{"compound": "GdScGe2O7", "space_group": "C2", "method": "r2SCAN meta-GGA", "ΔH_f [eV atom⁻¹]": -2.77}
{"compound": "Na2CaPuBr8", "space_group": "P2/m", "method": "r2SCAN+U", "ΔH_f [eV atom⁻¹]": -1.81}